{"compound": "Re2CdBa3O9", "space_group": "P-3m1", "method": "r²SCAN", "electron density-of-states effective mass [m_e]": 4.2, "NC (300 K) [per cm³]": 2.1e+20, "energy separation to the next conduction band of the same spin [eV]": 0.02, "hole mass [m_e]": 2.4, "DOS effective mass m*_DOS (holes) [m_e]": 5.8, "effective valence band density of states (300 K) [per cm³]": 3.5e+20}
{"compound": "C26H26Cd2N4O10", "space_group": "P-1", "method": "r2SCAN+rVV10", "average Bader charge of N [e]": -1.33, "average Bader charge of H [e]": 0.16, "average Bader charge of Cd [e]": 1.38, "average Bader charge of C [e]": 0.42, "average Bader charge of O [e]": -1.26}
{"compound": "PtPd5Ca6", "space_group": "Cmmm", "method": "r²SCAN", "calculated Eg^SOC [eV]": 0.00}
{"compound": "Co2Pr2SiC", "space_group": "Immm", "method": "r²SCAN", "closest Co–C contact distance [Å]": 1.78, "closest Co–Si contact distance [Å]": 2.32, "closest Pr–C contact distance [Å]": 2.62}
{"compound": "PdN2Se", "space_group": "Cmcm", "method": "r2SCAN+rVV10", "cell volume per atom [Å³ per atom]": 23.1}
{"compound": "K2LiPuCl6", "space_group": "P21/c", "method": "r2SCAN+rVV10", "calculated lowest direct bandgap [eV]": 1.14, "calculated Eg^SOC [eV]": 0.90}
{"compound": "InZnAu4Sc2", "space_group": "R-3m", "method": "r²SCAN", "interband ε2 at 3 eV": 11, "interband ε2 at 5 eV": 9.1}
{"compound": "Pt3Pd4Cr2", "space_group": "C2/m", "method": "r²SCAN", "electric field gradient Vzz at Cr [×10²¹ V/m²]": 0.43, "Cr quadrupolar asymmetry parameter ηQ": 0.76, "magnitude of e²qQ/h at the Cr site [MHz]": 1.57, "position of the highest-frequency peak in the chromium NQR spectrum [MHz]": 0.855}